With r2SCAN+U, we obtain for RaCrF₄ in I4/mcm a Cr-site μ_spin magnitude (incl. SOC) of 3.03 μ_B.
With DFT (r2SCAN), we obtain for Sc2Pd3Cu in P-3m1 a number of electrons in occupied 3d states per Sc atom of 1.7, a mean energy of the filled scandium 3d states measured from the Fermi level of -2.76 eV, a number of electrons in occupied 4d states per Pd atom of 9.3, a mean energy of the filled palladium 4d states measured from the Fermi level of -3.58 eV, a number of electrons in occupied 3d states per Cu atom of 9.8 and a mean energy of the filled copper 3d states measured from the Fermi level of -2.47 eV.
Calculations on Ca4PtGe3 in Pmm2 with DFT (r2SCAN) yield an optical dielectric constant (real part, 633 nm) of 5.7 and an imaginary permittivity ε″ at 633 nm of 11.
With r2SCAN+rVV10, we obtain for CsHICl in Pm a valence-band separation Ev1 − Ev2 of 0.09 eV.
With DFT (r2SCAN), we obtain for Ca₂Pd₇ in R3̄m a plasma energy ħω_p of 3.27 eV, a Fermi velocity vF (rms) of 3.24 ×10⁵ m/s, a bulk resistivity × electron mean free path of 17.3 ×10⁻¹⁶ Ω m², a minimum plasma frequency of 3.04 eV, a largest intraband plasma frequency of 3.38 eV and a figure of merit ρλ along the optimal transport axis of 16.8 ×10⁻¹⁶ Ω m².
With r2SCAN+rVV10, we obtain for C₉H₆FNO₂ in P2₁/c a hole effective mass along a of 0.85 m₀.
With DFT (r2SCAN), we obtain for Hf₂GaSi in P2₁/m a formation energy per atom of -0.8 eV per atom.
With DFT (r2SCAN), we obtain for Mo2CrFe3 in R-3m a volume dependence of the magnetic moment, ∂ln m/∂ln V of 2.53 and a modulus of hydrostatic compression of 173 GPa.
With r2SCAN+rVV10, we obtain for Na₃La₂TmTe₆ in C2/m a first-neighbor distance r(Tm–Te) of 3.07 angstrom, a first-neighbor distance r(Na–Te) of 3.20 angstrom and a first-neighbor distance r(La–Te) of 3.21 angstrom.
Calculations on Ca₃Mn₂Ge₃O₁₂ garnet in I4₁/a with r2SCAN+U yield a mass density of 4.53 g/cm3. As measured, Ca3Mn2Ge3O12 (garnet, Ia-3d) has a density of 4.54 g/cm³ (X-ray density).
With GW (G0W0@r2SCAN), we obtain for Sr4SnTe5 in I4/mmm a calculated band-gap energy of 1.4 eV.
Calculations on SrRu₂Sb₂ in I4/mmm with DFT (r2SCAN) yield a N_4d(EF) of Sr in states/(eV·Sr atom) of 0.18, a N_4d(EF) of Ru in states/(eV·Ru atom) of 0.42, a N_5s(EF) of Sb in states/(eV·Sb atom) of 0.030 and a N_5p(EF) of Sb in states/(eV·Sb atom) of 0.15.